We ran DFT-LDA on cubic TeSe2 [Pa-3] and found that its density of states within about 0.4 eV of the Fermi energy is 0.436 states/eV per atom.

We ran DFT (PBEsol) on Ge6Si5C5 [Cm] (at 6 GPa) and found that its density of states within about 0.4 eV of the Fermi energy is 0.220 states/eV per atom.

When monoclinic CdHg3Ge2Si2P8 [C2] is calculated with TM, the density of states within about 0.4 eV of the Fermi energy is 0.182 states/eV per atom.

We ran HSE06 hybrid DFT on monoclinic Pt2NiAgCo8 [P2/m] and found that its density of states within about 0.4 eV of the Fermi energy is 0.270 states/eV per atom, its spin polarization ratio near the Fermi energy is -41.05 % and its maximum site-projected spin moment is 2.287 Bohr magnetons.

When Ti3VS6Se2 [P3m1] is calculated with r2SCAN meta-GGA, the density of states within about 0.4 eV of the Fermi energy is 0.402 states/eV per atom, the spin polarization ratio near the Fermi energy is 5.47 % and the maximum site-projected spin moment is 1.032 Bohr magnetons.

We ran DFT-LDA on SnPt4S7Se3 [P3m1] (at 3 GPa) and found that its density of states within about 0.4 eV of the Fermi energy is 0.158 states/eV per atom.

When WTiSn2Se8 [C2/m] (+1% biaxial strain in the (001) plane) is calculated with DFT (PBEsol) (remark: doubtful: the average over energy may be far from the value at the Fermi level itself, and can even change the other way), the density of states within about 0.4 eV of the Fermi energy is 0.470 states/eV per atom.

We ran r2SCAN+rVV10 on orthorhombic ordered Hf0.5Ti0.5Cr2 [Pmma] (uniaxial strain ε = -3% along [100]) and found that its density of states within about 0.4 eV of the Fermi energy is 0.623 states/eV per atom, its energy difference ΔE with respect to the unstrained lattice is 8.120 meV/atom and its applied uniaxial stress (σ > 0 for tension) is -6.143 GPa.

We ran r2SCAN+SOC on Hf4Zn2Sn5 [P2/m] and found that its density of states within about 0.4 eV of the Fermi energy is 0.521 states/eV per atom.

We ran DFT (PBEsol) on rhombohedral Zn2SbTi3O8 [R-3m] (keeping the Zn2SbNi3O8 lattice) and found that its density of states within about 0.4 eV of the Fermi energy is 0.418 states/eV per atom, its Hill shear modulus is 40.92 GPa, its aggregate Young's modulus Y (VRH) is 116.0 GPa, its elastic stiffness constant C11 is 268.0 GPa, its elastic stiffness constant C12 is 177.1 GPa and its elastic stiffness constant C13 is 232.2 GPa.

When cubic Fe13Ge3 [Pm-3m] (uniaxial strain ε = -1.5% along [110]) is calculated with r2SCAN meta-GGA, the density of states within about 0.4 eV of the Fermi energy is 0.628 states/eV per atom, the spin polarization ratio near the Fermi energy is -43.77 %, the maximum site-projected spin moment is 2.886 Bohr magnetons, the energy difference ΔE with respect to the unstrained lattice is 0.040 meV/atom and the applied uniaxial stress (σ > 0 for tension) is -0.346 GPa.

We ran HSE06 hybrid DFT on rhombohedral NiAgSn6 [R-3] and found that its density of states within about 0.4 eV of the Fermi energy is 0.361 states/eV per atom.

When MgO10 [P4/mmm] is calculated with r2SCAN+D3(BJ), the density of states within about 0.4 eV of the Fermi energy is 0.750 states/eV per atom.

When cubic AuSbAs [P213] (keeping the AuBiAs lattice) is calculated with r2SCAN+SOC, the density of states within about 0.4 eV of the Fermi energy is 0.413 states/eV per atom.

When orthorhombic VW3O8 [Immm] is calculated with DFT-LDA, the density of states within about 0.4 eV of the Fermi energy is 0.402 states/eV per atom, the spin polarization ratio near the Fermi energy is 2.89 % and the maximum site-projected spin moment is 0.719 Bohr magnetons.

When La4GeP2Se [Imma] is calculated with DFT (PBEsol), the density of states within about 0.4 eV of the Fermi energy is 0.346 states/eV per atom and the relative energy E_rel (reference: P2/m ordering) is 0.181 meV/atom.

When triclinic Pt2S2SeTe [P1] (P1-ordered, unlike-pair fraction 50%) is calculated with r2SCAN+rVV10, the density of states within about 0.4 eV of the Fermi energy is 0.244 states/eV per atom.

When monoclinic NbWRu2Ni4Si10 [C2] is calculated with DFT-LDA, the density of states within about 0.4 eV of the Fermi energy is 0.296 states/eV per atom.

When HfIrSb [P-42m] is calculated with r2SCAN meta-GGA, the density of states within about 0.4 eV of the Fermi energy is 0.246 states/eV per atom and the relative energy E_rel (reference: F-43m ordering) is 282.1 meV/atom.

When NbWB2 [Amm2] is calculated with DFT-LDA, the density of states within about 0.4 eV of the Fermi energy is 0.356 states/eV per atom.

We ran HSE06 hybrid DFT on hexagonal Ba5Ga5Sn [P-6m2] ((0001) plane strained biaxially by +3.6%, remaining dimensions unchanged) and found that its density of states within about 0.4 eV of the Fermi energy is 0.340 states/eV per atom, its energy difference ΔE with respect to the unstrained lattice is 17.66 meV/atom and its average of the two in-plane principal stresses (tension taken as positive) is 1.402 GPa.

We ran HSE06 hybrid DFT on tetragonal Sc2Ni9Ga [P4/mmm] ((001) in-plane biaxial strain of +1.2%) (remark: doubtful: the cell isn't fully relaxed) and found that its density of states within about 0.4 eV of the Fermi energy is 0.301 states/eV per atom, its spin polarization ratio near the Fermi energy is -32.95 %, its maximum site-projected spin moment is 0.658 Bohr magnetons, its energy difference ΔE with respect to the unstrained lattice is 4.474 meV/atom and its average of the two in-plane principal stresses (tension taken as positive) is 2.167 GPa.

When orthorhombic Ni6Al5Pb [Cmmm] is calculated with MS-B86bl, the density of states within about 0.4 eV of the Fermi energy is 0.405 states/eV per atom.

When Hf4CoNi3Ge4 [I-42m] (+2% biaxial strain in the (001) plane, other dimensions held) is calculated with DFT (PBEsol), the density of states within about 0.4 eV of the Fermi energy is 0.664 states/eV per atom, the energy difference ΔE with respect to the unstrained lattice is 12.68 meV/atom and the average of the two in-plane principal stresses (tension taken as positive) is 6.531 GPa.